Calculated properties

* CaBaSi (space group Pnma, orthorhombic): r2SCAN shallow-donor binding energy in the hydrogenic effective-mass approximation 5.7 meV, hydrogenic donor radius 42.4 Å, effective static dielectric constant seen by a point charge 29.7
* Ga₃ZnLiAs₄ (space group P4̄2m, tetragonal): r2SCAN shallow-donor binding energy in the hydrogenic effective-mass approximation 3.2 meV, hydrogenic donor radius 149.6 Å, effective static dielectric constant seen by a point charge 15.1
* TlMg4In7S16 (space group P2/m): r2SCAN shallow-donor binding energy in the hydrogenic effective-mass approximation 15.0 meV, hydrogenic donor radius 35.6 Å, effective static dielectric constant seen by a point charge 13.4
* Mg₂Tl₂S₃ (space group R3̄m, rhombohedral): PBEsol shallow-donor binding energy in the hydrogenic effective-mass approximation 25.9 meV, hydrogenic donor radius 15.3 Å, effective static dielectric constant seen by a point charge 17.8
* In₄Zn₂Se₇S (space group R3m, rhombohedral): r2SCAN shallow-donor binding energy in the hydrogenic effective-mass approximation 5.3 meV, hydrogenic donor radius 91.0 Å, effective static dielectric constant seen by a point charge 14.9
* ordered In₀.₇₅Ga₀.₂₅N (space group Pmn2₁, orthorhombic): r2SCAN shallow-donor binding energy in the hydrogenic effective-mass approximation 5.0 meV, hydrogenic donor radius 110.7 Å, effective static dielectric constant seen by a point charge 13.0
* GaIn₂Zn₃As₃Te₃ (space group Pmm2, orthorhombic): r²SCAN+rVV10 shallow-donor binding energy in the hydrogenic effective-mass approximation 5.7 meV, hydrogenic donor radius 100.6 Å, effective static dielectric constant seen by a point charge 12.7
* RbCdCl3 (space group Pnma): r²SCAN+rVV10 shallow-donor binding energy in the hydrogenic effective-mass approximation 108.29 meV, hydrogenic donor radius 8.6 Å, effective static dielectric constant seen by a point charge 8.6
* Sr3GeSe3S (space group R3m): r²SCAN+rVV10 shallow-donor binding energy in the hydrogenic effective-mass approximation 30.0 meV, hydrogenic donor radius 20.2 Å, effective static dielectric constant seen by a point charge 11.9
* In₆AsP₅ (space group C222, orthorhombic): r²SCAN+rVV10 shallow-donor binding energy in the hydrogenic effective-mass approximation 5.4 meV, hydrogenic donor radius 103.3 Å, effective static dielectric constant seen by a point charge 12.9
* ordered Ga₁.₁₂₅Al₀.₈₇₅O₃ (space group R3, rhombohedral): r2SCAN shallow-donor binding energy in the hydrogenic effective-mass approximation 39.7 meV, hydrogenic donor radius 14.9 Å, effective static dielectric constant seen by a point charge 12.1
* In₂MgS₄ (space group Pnma, orthorhombic): r²SCAN+rVV10 shallow-donor binding energy in the hydrogenic effective-mass approximation 21.4 meV, hydrogenic donor radius 27.4 Å, effective static dielectric constant seen by a point charge 12.2
* orthorhombic SnCdO₃: r2SCAN shallow-donor binding energy in the hydrogenic effective-mass approximation 6.7 meV, hydrogenic donor radius 49.2 Å, effective static dielectric constant seen by a point charge 22.3
* CaGeO3 perovskite (space group Pnma): r2SCAN shallow-donor binding energy in the hydrogenic effective-mass approximation 28.66 meV, hydrogenic donor radius 13.7 Å, effective static dielectric constant seen by a point charge 18.1
* Ga₃In₃Zn₄As₆Te₄ (space group Pc, monoclinic): r²SCAN+rVV10 shallow-donor binding energy in the hydrogenic effective-mass approximation 4.9 meV, hydrogenic donor radius 113.2 Å, effective static dielectric constant seen by a point charge 12.9
* LiCa3YMg3SeS7 (space group R3m): PBEsol shallow-donor binding energy in the hydrogenic effective-mass approximation 37.4 meV, hydrogenic donor radius 12.7 Å, effective static dielectric constant seen by a point charge 15.0
* PbO (space group Pnma, orthorhombic): r²SCAN+rVV10 shallow-donor binding energy in the hydrogenic effective-mass approximation 6.9 meV, hydrogenic donor radius 38.3 Å, effective static dielectric constant seen by a point charge 28.8
* Ti₃Sr₄GeO₁₂ (space group P4/mnc, tetragonal): r2SCAN shallow-donor binding energy in the hydrogenic effective-mass approximation 0.9 meV, hydrogenic donor radius 45.4 Å, effective static dielectric constant seen by a point charge 180.9
* Li3Hg2Zn7In3S15 (space group Cm): r2SCAN shallow-donor binding energy in the hydrogenic effective-mass approximation 9.2 meV, hydrogenic donor radius 41.1 Å, effective static dielectric constant seen by a point charge 19.0
* In₂Zn₁₆O₁₉ (space group Immm, orthorhombic): r2SCAN shallow-donor binding energy in the hydrogenic effective-mass approximation 6.2 meV, hydrogenic donor radius 44.8 Å, effective static dielectric constant seen by a point charge 28.1
* GaAlTe2 (space group R3m): r²SCAN+rVV10 shallow-donor binding energy in the hydrogenic effective-mass approximation 50.0 meV, hydrogenic donor radius 15.5 Å, effective static dielectric constant seen by a point charge 9.2
* Hg₃TeSe₂ (space group C2, monoclinic): r²SCAN+D4 shallow-donor binding energy in the hydrogenic effective-mass approximation 22.4 meV, hydrogenic donor radius 14.3 Å, effective static dielectric constant seen by a point charge 22.9
* MgCdZn2Te2Se2 (space group P21212): r2SCAN shallow-donor binding energy in the hydrogenic effective-mass approximation 22.8 meV, hydrogenic donor radius 32.9 Å, effective static dielectric constant seen by a point charge 9.6
* MgCu₃Li₃Te₄ (space group R3m, rhombohedral): r²SCAN+rVV10 shallow-donor binding energy in the hydrogenic effective-mass approximation 11.2 meV, hydrogenic donor radius 35.7 Å, effective static dielectric constant seen by a point charge 17.9
* WLaN₃ (space group C2/c, monoclinic): LDA shallow-donor binding energy in the hydrogenic effective-mass approximation 92.2 meV, hydrogenic donor radius 4.5 Å, effective static dielectric constant seen by a point charge 17.6
* SiC (space group P4₂/mnm, tetragonal): r2SCAN shallow-donor binding energy in the hydrogenic effective-mass approximation 54.2 meV, hydrogenic donor radius 13.4 Å, effective static dielectric constant seen by a point charge 9.9
* CaMgSe2 (space group R-3m): r2SCAN shallow-donor binding energy in the hydrogenic effective-mass approximation 46.46 meV, hydrogenic donor radius 11.1 Å, effective static dielectric constant seen by a point charge 13.7
* CuNa₂As (space group Cmcm, orthorhombic): r²SCAN+rVV10 shallow-donor binding energy in the hydrogenic effective-mass approximation 29.8 meV, hydrogenic donor radius 16.3 Å, effective static dielectric constant seen by a point charge 14.3
* SnS (space group P2₁3, cubic): r2SCAN shallow-donor binding energy in the hydrogenic effective-mass approximation 33.2 meV, hydrogenic donor radius 13.8 Å, effective static dielectric constant seen by a point charge 15.7
* Mg4ZnS5 (space group I4/m): r2SCAN shallow-donor binding energy in the hydrogenic effective-mass approximation 10.1 meV, hydrogenic donor radius 24.9 Å, effective static dielectric constant seen by a point charge 28.5
* Ba₅Zn₂B₄O₁₂F₂ (space group C2/c, monoclinic): r2SCAN shallow-donor binding energy in the hydrogenic effective-mass approximation 129.43 meV, hydrogenic donor radius 5.9 Å, effective static dielectric constant seen by a point charge 10.5
* SnBa₂S₄ (space group P2₁/c, monoclinic): r²SCAN+rVV10 shallow-donor binding energy in the hydrogenic effective-mass approximation 57.5 meV, hydrogenic donor radius 10.4 Å, effective static dielectric constant seen by a point charge 12.5